DFT results

orthorhombic PtSi, (100)-oriented surface, 11.2 Å film | PBEsol | average distance from each atom to its closest neighbor: 2.397 angstrom | z$_{max}$ − z$_{min}$ of the slab's atomic positions: 10.15 angstrom | closest atom–atom distance: 2.351 angstrom
tetragonal RhCo$_{2}$Pt$_{3}$ [P4/mmm], (101)-oriented surface, 7.9 Å film | PBE | average distance from each atom to its closest neighbor: 2.558 angstrom | z$_{max}$ − z$_{min}$ of the slab's atomic positions: 6.726 angstrom | closest atom–atom distance: 2.393 angstrom
NbW [Cmmm], (100) surface, 9.6 Å film | PBEsol | average distance from each atom to its closest neighbor: 2.691 angstrom | z$_{max}$ − z$_{min}$ of the slab's atomic positions: 7.966 angstrom | closest atom–atom distance: 2.623 angstrom
orthorhombic HfTiC [Cmmm], (010)-oriented surface, 11.5 Å film | r²SCAN | average distance from each atom to its closest neighbor: 2.168 angstrom | z$_{max}$ − z$_{min}$ of the slab's atomic positions: 10.54 angstrom | closest atom–atom distance: 2.127 angstrom
monoclinic ordered TiSnS$_{3.5}$Se$_{0.5}$ [Cm], 2D sheet, 2 layers | PBE+D3(BJ) | average distance from each atom to its closest neighbor: 2.472 angstrom | separation of the outermost nuclei along the surface normal: 8.787 angstrom | average spacing between adjacent layers: 5.744 angstrom
zinc blende CdTe, (110)-oriented surface, 11.7 Å film | PBE | average distance from each atom to its closest neighbor: 2.826 angstrom | z$_{max}$ − z$_{min}$ of the slab's atomic positions: 9.780 angstrom | closest atom–atom distance: 2.804 angstrom
monoclinic Bi$_{3}$SbSe$_{2}$Te$_{4}$ [Cm], (010)-oriented surface, 4.3 Å film | PBEsol | average distance from each atom to its closest neighbor: 2.738 angstrom | z$_{max}$ − z$_{min}$ of the slab's atomic positions: 4.771 angstrom | closest atom–atom distance: 2.622 angstrom
delta-Ni2Al3 [P-3m1], (0001) surface, 19.7 Å film | PBE | average distance from each atom to its closest neighbor: 2.437 angstrom | z$_{max}$ − z$_{min}$ of the slab's atomic positions: 18.06 angstrom | closest atom–atom distance: 2.426 angstrom
rhombohedral PtTe [R$\bar{3}$m], 2D sheet, 2 layers | PBE+D3(BJ) | average distance from each atom to its closest neighbor: 2.609 angstrom | separation of the outermost nuclei along the surface normal: 10.55 angstrom | average spacing between adjacent layers: 6.558 angstrom
orthorhombic PbSn$_{3}$O$_{4}$ [Amm2], 2D sheet, 2 layers | PBE+D3(BJ) | average distance from each atom to its closest neighbor: 2.227 angstrom | separation of the outermost nuclei along the surface normal: 7.333 angstrom | average spacing between adjacent layers: 4.921 angstrom
In, (111)-cut slab, about 10 Å thick, with Sr for the outermost In | PBE | average distance from each atom to its closest neighbor: 3.225 angstrom | separation of the outermost nuclei along the surface normal: 8.815 angstrom | nearest-neighbour distance from a substitution site to the rest of the slab: 3.373 angstrom
tetragonal YAgTe$_{2}$ [P$\bar{4}$2$_{1}$m], (100)-oriented surface, 17.3 Å film | PBEsol | average distance from each atom to its closest neighbor: 2.828 angstrom | z$_{max}$ − z$_{min}$ of the slab's atomic positions: 17.33 angstrom | closest atom–atom distance: 2.683 angstrom